Calculated properties

Task: estimate the PBEsol result for the strontium copper germanide Sr₂CuGe₂ (space group C2/m, monoclinic).
Answer: E_f -0.50 eV atom⁻¹

Task: estimate the HSE06 result for Si₅C₇ (space group Pmm2, orthorhombic).
Answer: DOS within ~0.4 eV of EF 0.097 states/eV per atom

Q: What does HSE06+D3(BJ) give for As_Se (site 3 of 3) in TaPtSSe₃ (space group P3m1, trigonal) (1 in 12)?
A: The ΔE_sub is 0.89 eV.

Q: What does r²SCAN give for In_Zn in intermetallic SrPtZn (space group P6₃/mmc, hexagonal) (1 in 8) (remark: doubtful)?
A: The DOS within ~0.4 eV of EF is 0.357 states/eV per atom.

Q: What does vdW-DF-C09 give for intermetallic CoPdNi₅(112̄0) surface (space group R3m, rhombohedral) (3.8 Å film)?
A: The WF is 4.43 eV.

Q: What does LDA give for a two-dimensional crystal of TiSn₄S₅Se₅ (space group Cm, monoclinic) (1 layer)?
A: The E_f is -0.50 eV atom⁻¹.

Task: estimate the r2SCAN+rVV10 result for Ir substituting for Co (next to 8 Si) in MoCo3Si5 (space group I-4m2) (1 in 12) (remark: doubtful: it includes the strain energy of another functional's geometry).
Answer: ΔE_sub -0.28 eV

Q: What does MACE-MPA-0 (machine-learned potential) give for TiVNi2Si4 (space group I4/mmm)?
A: The average volume per atom is 12.2 Å³ per atom.

Q: What does HSE06 give for a neutral Y-on-Al antisite in MgYScAl (space group F-43m) (32-atom cell, from the pure elements) (remark: doubtful: it includes the strain energy of another functional's geometry)?
A: The E_f is 2.68 eV.

Task: estimate the BEEF-vdW result for H-phase Ti₂AlC.
Answer: DOS within ~0.4 eV of EF 0.410 states/eV per atom

Task: estimate the PBEsol result for Pb₄Sn₄S₇Se (space group Pm, monoclinic).
Answer: a-axis length 8.260 Å, lattice constant b 4.127 Å and c lattice constant 11.73 Å

Task: estimate the SOGGA result for the zirconium nickel germanide ZrNi₆Ge₆ (space group P3̄1m, trigonal).
Answer: DOS within ~0.4 eV of EF 0.627 states/eV per atom

Q: What does PBEsol give for intermetallic Nb₆MoCr (space group I4/mmm, tetragonal)?
A: The softest optical mode frequency at q = 0 (negative if unstable) is 122.7 1/cm.

Task: estimate the r²SCAN result for Zr_In in B2 RhIn (12.5% Zr).
Answer: a-axis length 3.211 Å, average distance from the dopant site to its 8 nearest neighbors 2.779 Å and volume change per atom 0.698 %

Task: estimate the SG4 result for Bi_W (site 1 of 3) in intermetallic Ta₃W₃Mo (space group Cm, monoclinic) (1 in 12) (remark: doubtful: it includes the strain energy of another functional's geometry).
Answer: ΔE_sub 2.92 eV

Task: estimate the PBEsol result for Zr_Ti in intermetallic TiAuAl₂ (space group P4/mmm, tetragonal) (25% Zr).
Answer: DOS within ~0.4 eV of EF 0.461 states/eV per atom

Task: estimate the AM05 result for a neutral Zr vacancy in ZrNb2MoN4 (space group P3m1) (32-atom cell).
Answer: DOS within ~0.4 eV of EF 0.260 states/eV per atom

Q: What does HSE06 give for V_Y⁰ in yttrium scandium nitride YSc₂N₃ (space group P2₁/m, monoclinic) (24-atom cell)?
A: The computed largest gap near EF is 1.385 eV and the computed HOMO-LUMO energy gap ΔEHL is 0.000 eV.

Task: estimate the HSE06 result for Bi substituting for Si (6-fold site) in Yb3Cu4Si4 (space group C2/m) (1 in 12) (remark: doubtful: it includes the strain energy of another functional's geometry).
Answer: ΔE_sub -0.35 eV

Task: estimate the LDA result for Si substituting for Ga (site 1 of 6) in Ga2TeS (space group Cm) (1 in 18).
Answer: computed largest gap near EF 1.020 eV and computed HOMO-LUMO energy gap ΔEHL 0.000 eV

Task: estimate the PET-OMat-S (machine-learned potential) result for V_S⁰ (next to 5 Sn and 1 Sr) in strontium tin sulfide SrSnS₂ (space group Pmn2₁, orthorhombic) (32-atom cell, from the pure elements).
Answer: E_f 2.38 eV

Task: estimate the LDA result for intermetallic TiNiCu₂(010) surface (space group P2₁/m, monoclinic) (3.8 Å film) (remark: doubtful: it includes the strain energy of another functional's geometry).
Answer: surface energy γ 2.17 J m⁻²

Q: What does HSE06 give for Hf substituting for Ta in TaIrSi (space group Pnma) (25% Hf)?
A: The DOS within ~0.4 eV of EF is 0.273 states/eV per atom.

Q: What does r2SCAN+SOC give for Cd_In in magnesium hafnium indium carbide MgHf₄InC₂ (space group P6̄m2, hexagonal) (1 in 4) (remark: doubtful: it includes the strain energy of another functional's geometry)?
A: The ΔE_sub is 0.72 eV.